Simulation summary

Within a model fitted to full electron-phonon transport (PBEsol, on bands fitted to HSE06's), CdBeS2 (I-42d) (carriers: electrons) is found to have an optimized power factor S²σ for electron doping (directional mean, model calibrated on full matrix elements) of 4.2 μW/(cm K²).

Within a model fitted to full electron-phonon transport (PBEsol, on bands fitted to HSE06's), ErAlO3 (Pnma) is found to have an optimized power factor S²σ for electron doping (directional mean, model calibrated on full matrix elements) of 4.2 μW/(cm K²).

Within a model fitted to full electron-phonon transport (PBEsol, on bands fitted to HSE06's), Ca2Ge3O8 (C2/m) is found to have an optimized power factor S²σ for electron doping (directional mean, model calibrated on full matrix elements) of 4.0 μW/(cm K²).

SrTiN2 (P4/nmm) was studied in a model fitted to full electron-phonon transport (PBEsol, on bands fitted to HSE06's), where its optimized power factor S²σ for electron doping (directional mean, model calibrated on full matrix elements) equals 13 μW/(cm K²).